{"compound": "cubic NiInSb (110)", "space_group": "F4̄3m", "system": "10.9 Å film", "method": "DFT-PBEsol", "vacuum work function [eV]": 4.49}
{"compound": "triclinic Ru₇Ba₂O₁₈", "space_group": "P1̄", "system": "Al dopant on an O site (site 3 of 9), 1 in 18", "method": "DFT-HSE06", "electronic density of states near the Fermi level (within about 0.4 eV) [states/eV per atom]": 0.254}
{"compound": "monoclinic RuNb₂Te₄ (110)", "space_group": "C2/m", "system": "10.6 Å film", "method": "SevenNet-l3i5 (machine-learned potential)", "surface formation energy [J m⁻²]": 0.55}
{"compound": "Mo4Ni3", "space_group": "P6/mmm", "system": "Cu substituting for Ni, 16.7% Cu", "method": "DFT-PBEsol", "electronic density of states near the Fermi level (within about 0.4 eV) [states/eV per atom]": 1.093}